Crystal; Symmetry; Case; Functional; Remark; Result
orthorhombic HfZr₅Ti₄Si₆ (hafnium zirconium titanium silicide); Amm2; +3% biaxial strain in the (001) plane, other dimensions held; GGA-PBE; -; "DOS within ~0.4 eV of EF 0.664 states/eV per atom; total energy per atom referenced to zero strain 27.65 meV atom⁻¹; avg. in-plane stress (+ = tension) 8.419 GPa"
monoclinic Hf₃CN₂; C2/m; -2% biaxial strain in the (001) plane; r²SCAN; -; "length of lattice vector a 16.39 angstrom; b-axis lattice constant 3.155 angstrom; unit-cell parameter c 5.627 angstrom; crystallographic density Dx 13.92 g/cm^3; mean nearest-neighbour distance 2.224 angstrom; distance from hafnium to the closest atom in its first coordination shell 2.213 angstrom"
Ga4NP3; P-4m2; +4.5% shear strain between [100] and [001]; PBE0@PBE; -; calculated band-gap energy 1.9 eV
hexagonal HfVN₂ (hafnium vanadium nitride); P6̄m2; -; LDA; -; E_f -1.7 eV atom⁻¹
Zr2S3Se; P3m1; -; LDA; -; CBM effective mass 0.62 mₑ
rhombohedral AgCrS₂ (silver chromium sulfide); R3m; +1% uniaxial strain along [0001]; PET-OMat-S (machine-learned potential); -; "total energy per atom referenced to zero strain 0.611 meV atom⁻¹; stress along the uniaxial loading direction (positive for tension) 1.074 GPa"
tetragonal Pd-Ag compound PdAg₃; I4/mmm; -; PET-OMat-S (machine-learned potential); without LO-TO splitting; maximum zone-center phonon frequency (no LO-TO splitting) 173 cm-1
orthorhombic ordered Ta₀.₄Nb₀.₆N; Amm2; -; GGA-PBE; -; volume per atom 11 Å³/atom
rhombohedral SrMgSeTe; R3m; -; GW (G0W0 from PBE); -; calculated band-gap energy 2.8 eV
rhombohedral In₂Ga₂NSb₃; R3m; -; GGA-PBE; -; DOS within ~0.2 eV of EF 0.268 states/eV per atom
SnGeSeTe; -; nanosheet, -1.6% uniaxial strain in its plane, at right angles to a shortest lattice vector; LDA; -; transverse in-plane strain ε_trans 0.852 %
Ag4Cl3Br; P4/mmm; -; PET-MAD-S 1.6 (machine-learned potential); -; volume per atom 21 Å³/atom